{"compound": "O in place of one Si atom 1.5 Å below the Si-terminated CoSi2(111) surface", "method": "r²SCAN+rVV10 on rescaled rev-vdW-DF2 geometries", "remark": "the same calculation in rev-vdW-DF2 missed its lab check on pure metals; the thin clean slab is slightly more stable with its upper planes slid; metastable, as the impurity lies over 1 eV lower away from the site; reference state: in this small cell a structure with slid planes lies lower", "E_seg (vs. equivalent site 6.1 Å deep, negative when this site is preferred) [eV]": 0.87}
{"compound": "cubic GaAs", "space_group": "F4̄3m, #216", "system": "Te substituting for As at the (111) coherent twin boundary, rotation twin, q = +1", "method": "r²SCAN (VASP)", "remark": "not checked against measurements; uncertain by about 0.005 eV from the potential step across the fault", "dopant segregation energy at the site closest to the fault plane, taken from the side of the polar fault with the lower dopant energy, negative values meaning segregation is favored [eV]": -0.036}
{"compound": "CoSi(100) slab with one Ru atom substituted at the Co site 0.1 Å below its Co/Si-terminated surface", "method": "BEEF-vdW on rescaled rev-vdW-DF2 geometries", "remark": "the same calculation in rev-vdW-DF2 missed its lab check on pure metals", "E_seg (vs. equivalent site 4.3 Å deep, negative when this site is preferred) [eV]": -0.37}
{"compound": "SiC", "space_group": "P63mc", "system": "Sb on Si's site at the single Shockley stacking fault (3,1) on (0001), 4H polytype, Zhdanov numbers counted towards the Si face, charge +1", "method": "r²SCAN (VASP)", "remark": "not checked against measurements; uncertain by about 0.005 eV from the potential step across the fault", "segregation energy (on the site nearest the fault plane, negative if bound, from the bulk's hexagonal site, from the side of the polar fault on which the guest's energy is lower) [eV]": 0.059, "segregation energy (on the lowest site near the fault, negative if bound, from the bulk's hexagonal site, from the side of the polar fault on which the guest's energy is lower) [eV]": 0.024}
{"compound": "cubic InAs", "space_group": "F4̄3m, #216", "system": "Na occupying an interstitial site at an APB on the (110) plane, with an in-plane translation away from the ideal structure, q = +1", "method": "HSE06 on r²SCAN geometries", "remark": "not checked against measurements", "segregation energy at the lowest-energy site in the fault (negative = bound) [eV]": 0.075, "minimum segregation energy among sites near the fault, negative if attractive [eV]": -0.020}
{"compound": "cubic Ir", "space_group": "Fm3̄m, #225", "system": "Ir-site Ti at the (111) ISF", "method": "r²SCAN", "remark": "not checked against measurements", "ΔE_seg (site adjacent to the fault plane, nearest position, negative = segregation favored) [eV]": -0.338}
{"compound": "Ta", "space_group": "Im-3m", "system": "Ga on Ta's site at the top of the slip by 1/2[1-11] on (110)", "method": "RPBE on r²SCAN geometries", "remark": "not checked against measurements", "ΔE_seg (site adjacent to the fault plane, nearest position, negative = segregation favored) [eV]": -0.162}
{"compound": "Cu", "space_group": "Fm-3m", "system": "Li on Cu's site at the coherent twin boundary on (111)", "method": "PBEsol on r²SCAN geometries", "remark": "not checked against measurements", "ΔE_seg (site adjacent to the fault plane, nearest position, negative = segregation favored) [eV]": -0.013}
{"compound": "Au", "space_group": "Fm-3m", "system": "Te on Au's site at the top of the slip by 1/6[11-2] on (111)", "method": "PBEsol on r²SCAN geometries", "remark": "not checked against measurements", "ΔE_seg (site adjacent to the fault plane, nearest position, negative = segregation favored) [eV]": -0.155}
{"compound": "cubic GaN", "space_group": "F4̄3m, #216", "system": "Ga-site B at the (111) ISF, q = 0", "method": "PBEsol on r²SCAN geometries", "remark": "not checked against measurements", "ΔE_seg (site adjacent to the fault plane, nearest position, negative = segregation favored) [eV]": 0.012, "minimum segregation energy among sites near the fault, negative if attractive [eV]": -0.004}
{"compound": "cubic InP", "space_group": "F4̄3m, #216", "system": "Cd substituting for In at the (111) coherent twin boundary, rotation twin, q = -1", "method": "PBEsol on rescaled r²SCAN geometries (VASP)", "remark": "not checked against measurements; uncertain by about 0.005 eV from the potential step across the fault", "dopant segregation energy at the site closest to the fault plane, taken from the side of the polar fault with the lower dopant energy, negative values meaning segregation is favored [eV]": 0.007, "minimum segregation energy over sites near the planar fault, for the side of the polar fault on which the defect has the lower energy, negative if bound to the fault [eV]": 0.000}
{"compound": "cubic GaP", "space_group": "F4̄3m, #216", "system": "P-site C at the (111) ISF, q = -1", "method": "HSE06 on r²SCAN geometries", "remark": "not checked against measurements", "dopant segregation energy at the site closest to the fault plane, taken from the side of the polar fault with the lower dopant energy, negative values meaning segregation is favored [eV]": 0.049, "minimum segregation energy over sites near the planar fault, for the side of the polar fault on which the defect has the lower energy, negative if bound to the fault [eV]": 0.005}
{"compound": "hexagonal Ru", "space_group": "P6₃/mmc, #194", "system": "interstitial oxygen atom at an I₂-type stacking fault on (0001)", "method": "RPBE on r²SCAN geometries", "remark": "not checked against measurements", "segregation energy at the lowest-energy site in the fault (negative = bound) [eV]": -1.038}
{"compound": "cubic Ag", "space_group": "Fm3̄m, #225", "system": "substitutional Hf on the Ag site at the maximum of the generalized stacking fault energy (GSFE) curve for 1/6[112̄] slip on the (111) plane", "method": "r²SCAN", "remark": "not checked against measurements", "ΔE_seg (site adjacent to the fault plane, nearest position, negative = segregation favored) [eV]": 0.020, "minimum segregation energy among sites near the fault, negative if attractive [eV]": 0.002, "change in fault energy per 1% of sites, estimated for a dilute random solid solution [mJ/m²]": 1.7}
{"compound": "Si", "space_group": "Fd-3m", "system": "interstitial Cr at the extrinsic stacking fault on (111), charge +1", "method": "PBEsol on r²SCAN geometries", "remark": "not checked against measurements", "segregation energy E_seg for the most favourable site at or adjacent to the fault (negative for binding) [eV]": 0.004}
{"compound": "cubic Pt", "space_group": "Fm3̄m, #225", "system": "substitutional Te on the Pt site at the maximum of the generalized stacking fault energy (GSFE) curve for 1/6[112̄] slip on the (111) plane", "method": "r²SCAN", "remark": "not checked against measurements", "ΔE_seg (site adjacent to the fault plane, nearest position, negative = segregation favored) [eV]": -0.313, "change in fault energy per 1% of sites, estimated for a dilute random solid solution [mJ/m²]": -16.1}